DFT results

We ran TPSS on Mg$_3$TaPd$_4$ [No. 123] and found that its computed band gap is 0.00 eV.
When BaSi6N8O [Imm2] (-2.4% biaxial strain in the (001) plane) is calculated with B3LYP, the computed band gap is 6.12 eV.